{"compound": "MnCu3Al4", "space_group": "P4/mmm", "system": "(110) surface, 6.2 Å film", "method": "r2SCAN meta-GGA", "surface formation energy [J/m^2]": 1.25}
{"compound": "tetragonal RbCuFCl₂(100)", "space_group": "I4/mcm, tetragonal", "system": "film 3.6 angstroms in thickness", "method": "DFT-LDA", "remark": "doubtful: it includes the strain energy of another functional's geometry", "surface formation energy [J/m^2]": 0.32}
{"compound": "monoclinic Pd₈Zn₂Sb(110)", "space_group": "C2/m, monoclinic", "system": "film 7.7 angstroms in thickness", "method": "PET-OMat-S (machine-learned potential)", "surface formation energy [J/m^2]": 1.34}
{"compound": "orthorhombic Ti₃W(001)", "space_group": "Cmcm, orthorhombic", "system": "film 4.4 angstroms in thickness", "method": "PET-OMat-S (machine-learned potential)", "surface formation energy [J/m^2]": 1.68}
{"compound": "orthorhombic Sr₂Ga₃(100)", "space_group": "Fdd2, orthorhombic", "system": "film 7.8 angstroms in thickness", "method": "DFT (PBEsol)", "surface formation energy [J/m^2]": 0.73}
{"compound": "tetragonal Sc₃HfCu₂(110)", "space_group": "P4mm, tetragonal", "system": "film 6.7 angstroms in thickness", "method": "r2SCAN meta-GGA", "remark": "doubtful", "surface formation energy [J/m^2]": 1.38}
{"compound": "trigonal ordered Cd₀.₇₅Hg₀.₂₅Te(112̄0)", "space_group": "P3m1, trigonal", "system": "film 6.9 angstroms in thickness", "method": "r2SCAN meta-GGA", "surface formation energy [J/m^2]": 0.22}
{"compound": "Sc6Sn2Si", "space_group": "P-62m", "system": "(10-10) surface, 13.3 Å film", "method": "DFT (PBEsol)", "surface formation energy [J/m^2]": 1.43}